First-principles data

crystal, symmetry, system, method, integrated spin magnetization in the atom's Voronoi volume [electrons], N_d↑ − N_d↓ in the atom's PAW sphere [electrons]
monoclinic hafnia, "P2₁/c, no. 14", "oxygen vacancy complexed with scandium at the hafnium position, charge +2, spin 1/2, on the O site with 3 Hf at a mean 2.08 Å, about C1 symmetry, nucleus: Hf with 7 O at 2.03 to 2.23 Å, 2.19 Å from the atom with the most spin", HSE06, -0.009, -0.009